First-principles data

Q: What does SevenNet-l3i5 (machine-learned potential) give for an indium-on-gold substitution in A15 V<sub>3</sub>Au (space group Pm-3n, #223) (1 out of 8)?
A: The substitution energy E<sub>sub</sub> is 0.72 eV.